Compound; System; Method; Remark; Result
an O vacancy near the interface of amorphous SiO2 on amorphous InGaZnO4; 0.1 Å into the amorphous SiO2 from interface 2, at a site bonded to 2 In + 1 Si; TASK; "one site in one model; a metastable level in HSE06; the same calculation in HSE06 missed its lab check"; transition level above valence band of amorphous InGaZnO4 (+1/0) 0.21 eV
amorphous In-Ga-Zn-O (In:Ga:Zn = 4:1:1); "O atom (bonded to 3 In and 1 Ga; to 2 In and 1 Ga without the defect; 3.72 Å from the defect) at interstitial H (charge +1; as a hydroxyl; nearest metals In at 2.7 Å, In at 2.8 Å, In at 2.9 Å, In at 3.0 Å and In at 3.1 Å)"; HSE06 on r²SCAN geometries; "such values missed their lab check; a learned potential made the glass; includes a lasting rearrangement of the glass"; quadrupole coupling C_Q of ¹⁷O 3.53 MHz